Calculated properties

formula, symmetry, system, theory, result
tetragonal Fe2Rh8Zn2SnPb3, I4/mmm, +0.8% uniaxial deformation along [001], GGA-PBEsol, net spin moment 0.5 μB per atom
tetragonal CsO2, -, +1.2% equibiaxial strain in (001), WC, average band velocity magnitude at E_F 0.940 10⁵ m/s